Computed values

| crystal | symmetry | functional | modulus of rigidity [GPa] | Young's modulus E [GPa] |
|---|---|---|---|---|
| monoclinic Al2InSb3 | Cc | r2SCAN+rVV10 | 29 | 73 |
| trigonal Pb2TeO6 | P312 | r2SCAN | 36 | 95 |
| orthorhombic ScZnCsS3 | Cmcm | r2SCAN+rVV10 | 26 | 63 |
| tetragonal Ba2OTe | P4/nmm | r2SCAN+rVV10 | 18 | 47 |
| tetragonal WTl2O6 | P4_2/mnm | r2SCAN | 49.6 | 135 |
| monoclinic TiCr2O5 | C2/c | r2SCAN+U | 112 | 284 |
| trigonal Pt8GeB3 | P-3m1 | r2SCAN | 52 | 143 |
| orthorhombic ditin trioxide | Iba2 | r2SCAN+rVV10 | 36 | 84 |